First-principles data

At the r²SCAN+rVV10 level, an N atom (in C4H12NSi; bonded to 2 C and Si, and to In of the surface) of the adsorbed product of the step O-H* + SiH2(NEt2)2 → O-SiH2(NEt2)* + HNEt2 on surface-hydroxylated bixbyite-structured In2O3(111) bearing 3.4 bridge-bonded OH per nm² (surface coverage 0.56 nm⁻²) (remark: the product may have lower forms) shows a smallest bond length d(N–C) of 1.49 angstrom, a maximum bond distance r_max(N–C) of 1.50 angstrom, a N–Si bond length of 1.79 angstrom, an interatomic distance of the N-In bond (adsorbate to substrate) of 2.47 angstrom and a height relative to the topmost heavy atom of the surface before adsorption of 1.1 angstrom.
At the r²SCAN+rVV10 level, an N atom (in C12H33HfN4; bonded to 2 C and Hf; one of 2 alike) of reacted Hf(NEtMe)4 (turned into C12H33HfN4 (with H from the slab, on Hf and O)) on HfO2(-111) (monoclinic, hydroxylated, 2.3 terminal OH + 2.3 bridging OH + 2.3 H2O per nm²) (surface coverage 0.76 nm⁻²) (remark: other products may be lower) shows a smallest bond length d(N–C) of 1.46 angstrom, a maximum bond distance r_max(N–C) of 1.47 angstrom, a N–Hf bond length of 2.09 angstrom and a height relative to the topmost heavy atom of the surface before adsorption of 3.0 angstrom.
According to r²SCAN+rVV10, an N atom (bonded to 2 C and Si) of intact adsorbed SiH3(NiPr2) on bare C54-TiSi2(001) (coverage 0.64 per nm²) (remark: the thin slab distorts; the surface is metastable, as it has a lower form; a bond of the surface opens) has a smallest bond length d(N–C) of 1.46 angstrom, a maximum bond distance r_max(N–C) of 1.48 angstrom, a N–Si bond length of 1.74 angstrom and a height relative to the topmost heavy atom of the surface before adsorption of 3.2 angstrom.
According to r²SCAN+rVV10, an N atom (bonded to 2 C and Hf; one of 2 alike) of intact adsorbed Hf(NEtMe)4 on bare Al(111) (coverage 0.69 per nm²) has a smallest bond length d(N–C) of 1.45 angstrom, a maximum bond distance r_max(N–C) of 1.46 angstrom, a N–Hf bond length of 2.02 angstrom and a height relative to the topmost heavy atom of the surface before adsorption of 4.0 angstrom.
According to r²SCAN+rVV10, an N atom (in C6H18N3Zr; bonded to 2 C and Zr; one of 3 alike) of reacted Zr(NMe2)4 (split into C6H18FN3Zr (with F from the slab, with no bond to the surface) and C2H6N (on Si)) on β-Si3N4(0001) with 6.0 F and 6.0 NH per nm² (surface coverage 0.67 nm⁻²) (remark: other products may be lower) has a smallest bond length d(N–C) of 1.44 angstrom, a maximum bond distance r_max(N–C) of 1.45 angstrom, a N–Zr bond length of 2.03 angstrom and a height relative to the topmost heavy atom of the surface before adsorption of 3.2 angstrom.